* Br-terminated Si(100)-(2×1) (one Br per dimer atom), etch step (*Si)2SiBr2 + HF(g) → (*Si)SiBr2F + *SiH (HF breaking the Si-Si back bond; once the site has reacted with 1 Br2), A_cell = 1.18 nm²: HSE06-D3(BJ)//r2SCAN+rVV10 (remark: includes the strain of a crowded layer; its k-points omit Γ, so the gap may be too wide; one ligand starts as a bridge to another atom) calculated gap between the highest occupied and lowest unoccupied levels of the thin slab before reaction, including surface states 1.85 eV, slab valence band maximum (VBM) including surface states, relative to vacuum, before reaction -6.13 eV, pre-reaction lowest unoccupied energy level of the slab with respect to vacuum -4.28 eV, calculated HOMO–LUMO gap of the thin slab at the transition state, including surface states 1.70 eV, calculated band gap of the thin slab with adsorbed products, including surface states 2.08 eV
* AlN(10-10) surface with one NH2 bonded to each topmost Al atom and one H to each topmost N atom, reaction N-AlMeCl* + H → N-AlMe* + HCl (ligand's removal by a hydrogen atom; following N-H* + AlMe2Cl → N-AlMeCl* + CH4; the grafted Al is bonded to one N and one NH2 of the surface), A_cell = 0.93 nm²: r2SCAN+rVV10 calculated gap between the highest occupied and lowest unoccupied levels of the unreacted thin slab (surface states included) 4.19 eV, calculated HOMO–LUMO gap of the thin slab after reaction (including surface states, any gaseous by-product removed) 1.53 eV
* α-cristobalite SiO2(101) with 4.9 single silanols per nm², reaction Zr-O-H* + LaCp3 → Zr-O-La(C5H5)2* + CpH (next cycle's ligand exchange; following O-H* + ZrCl4 → O-ZrCl3* + HCl and then O-ZrCl3* + H2O → O-ZrCl2(OH)* + HCl and then O-ZrCl2(OH)* + H2O → O-ZrCl(OH)2* + HCl and then O-ZrCl(OH)2* + H2O → O-Zr(OH)3* + HCl; the grafted Zr is bonded to one O and one OH of the surface), 1.63 nm² cell: HSE06-D3(BJ)//r2SCAN+rVV10 calculated gap between the highest occupied and lowest unoccupied levels of the unreacted thin slab (surface states included) 7.47 eV, highest occupied orbital energy E_HOMO of the unreacted slab (vacuum level at zero) -8.60 eV, lowest unoccupied energy level of the starting slab with respect to vacuum -1.13 eV, calculated HOMO–LUMO gap of the thin slab at the TS (including surface states) 4.01 eV, calculated HOMO–LUMO gap of the thin slab after reaction (including surface states, any gaseous by-product removed) 4.58 eV, slab HOMO energy vs. vacuum after reaction (any gas-phase product removed) -6.12 eV
* bare amorphous Al2O3, etch step PF3(g) → F (on 1 Al) + PF2 (on 1 O) (PF3 breaking its P-F bond), 1.11 nm² cell: HSE06-D3(BJ)//r2SCAN+rVV10 (remark: one patch of a glass that a learned potential made) calculated gap between the highest occupied and lowest unoccupied levels of the thin slab before reaction, including surface states 5.36 eV, slab valence band maximum (VBM) including surface states, relative to vacuum, before reaction -8.05 eV, pre-reaction lowest unoccupied energy level of the slab with respect to vacuum -2.69 eV, calculated HOMO–LUMO gap of the thin slab at the transition state, including surface states 5.05 eV, calculated band gap of the thin slab with adsorbed products, including surface states 5.52 eV
* F/NH-terminated β-Si3N4(0001) (6.0 F/nm², 6.0 NH/nm²), etch step (*N)SiF3 + HF(g) + H2O(g) → *NH + H2O(g) + SiF4(g) (HF breaking the last Si-N back bond, with H2O as the proton's relay; once the site has reacted with 2 HF), A_cell = 1.50 nm²: HSE06-D3(BJ)//r2SCAN+rVV10 (remark: one edge is a state of the slab's back) calculated gap between the highest occupied and lowest unoccupied levels of the thin slab before reaction, including surface states 4.99 eV, slab valence band maximum (VBM) including surface states, relative to vacuum, before reaction -7.04 eV, pre-reaction lowest unoccupied energy level of the slab with respect to vacuum -2.06 eV, calculated electronic gap of the thin product slab (surface states included, no gas-phase products present) 4.99 eV, slab HOMO energy vs. vacuum after reaction, with any gas-phase product removed -6.73 eV, lowest unoccupied orbital energy ε_LUMO of the slab relative to E_vac (post-step, any volatile product removed) -1.74 eV